DFT results

At the r2SCAN ΔSCF on r2SCAN+rVV10 geometries level, a surface Hf atom (bonded to 6 O, and to O of the adsorbate; 2.0 Å below the adsorbate-free surface's top heavy atom) beside intact adsorbed EtOH on hydroxylated monoclinic HfO2(-111), with 2.3 terminal OH, 2.3 bridging OH and 2.3 H2O per nm² (coverage 0.76 per nm²) (remark: its lab check passed, but had no case like this; its calibration, in a metal, may not carry over; less sure for a transition metal in a compound) shows a Hf 4f7/2 core ionization energy (relative to the vacuum level of the surface with no adsorbate, calibrated using one experimental peak) of 21.11 eV.